First-principles data

intermetallic RuPt8 (I4/mmm, tetragonal), palladium-for-platinum substitution (Pd_Pt) (next to 10 Pt and 2 Ru), 1 in 24
functional: HISS
average DOS within approximately ±0.4 eV of the Fermi level: 0.869 states/eV per atom

Ba2MnZn2As2O2 (I4/mmm, tetragonal), neutral arsenic vacancy (V_As), 36-atom cell
functional: r2SCAN
average DOS within approximately ±0.4 eV of the Fermi level: 0.115 states/eV per atom
net μ_spin per cell: 18.02 Bohr magnetons
maximum local spin moment: 4.290 Bohr magnetons

scandium tin sulfide (Sc6Sn2S) (P-3m1, trigonal)
functional: AM05
average DOS within approximately ±0.4 eV of the Fermi level: 1.097 states/eV per atom

La6IrTe2 (P31m)
functional: r2SCAN
average DOS within approximately ±0.4 eV of the Fermi level: 0.988 states/eV per atom

GeSi3C (R3m, rhombohedral)
functional: r2SCAN+rVV10
average DOS within approximately ±0.4 eV of the Fermi level: 0.095 states/eV per atom

intermetallic Y3Pd2Sn3 (P31m, trigonal), platinum-for-palladium substitution (Pt_Pd), 1 in 6
functional: PBEsol
average DOS within approximately ±0.4 eV of the Fermi level: 0.477 states/eV per atom

vanadium molybdenum nitride (V3Mo5N8) (P-6m2, hexagonal)
functional: PBEsol
average DOS within approximately ±0.4 eV of the Fermi level: 0.424 states/eV per atom
arithmetic mean of the Voigt and Reuss shear moduli: 243.0 GPa
Hill-averaged Young's modulus: 598.0 GPa
C11: 643.3 GPa
C12: 200.2 GPa
C13: 212.5 GPa

WPdNi2Ge2 (P4mm), neutral Ge-on-Pd antisite, 24-atom cell
functional: PBEsol
average DOS within approximately ±0.4 eV of the Fermi level: 0.607 states/eV per atom

yttrium boride (YB) (Cmcm, orthorhombic)
functional: vdW-DF3-opt2
average DOS within approximately ±0.4 eV of the Fermi level: 0.688 states/eV per atom

GaSiTe4 (I-4, tetragonal), aluminum-for-gallium substitution (Al_Ga), 1 in 8
functional: r2SCAN
average DOS within approximately ±0.4 eV of the Fermi level: 0.617 states/eV per atom

Ag2V3S6Te (P-62m), Cu substituting for Ag, 1 in 6
functional: LDA
average DOS within approximately ±0.4 eV of the Fermi level: 0.457 states/eV per atom

intermetallic Sc2Pd3Al (P-3m1, trigonal), neutral palladium vacancy (V_Pd) (next to 1 Al, 6 Pd and 7 Sc), 48-atom cell
functional: HSEsol
average DOS within approximately ±0.4 eV of the Fermi level: 0.445 states/eV per atom